Calculated properties

According to r2SCAN+D3(BJ), In3Te4 in R-3m has a lattice constant a of 4.284 Å and a c-axis lattice parameter of 40.86 Å. Experiment gives it a = 4.27, c = 40.9 Å (hR7). According to PBEsol+D3(BJ), a Be-on-Al substitution (Be(Al)) (site 1 of 3) in InGa4Al3As8 in Pm (1 in every 6 substituted) (remark: doubtful: it includes the strain energy of another functional's geometry) has a ΔE_sub of 0.90 eV. At the r2SCAN+D3(BJ)-ATM level, a Nb-on-Hf substitution (Nb(Hf)) (site 1 of 2) in TiHf2TaSe8 in P2/m (1 in every 4 substituted) (remark: doubtful: it includes the strain energy of another functional's geometry) shows a ΔE_sub of 1.89 eV. At the GGA-PBEsol level, La2Y3(0001) surface in R-3m (14.5 Å slab) shows a N(E) within ~0.2 eV of E_F of 1.792 states/eV per atom.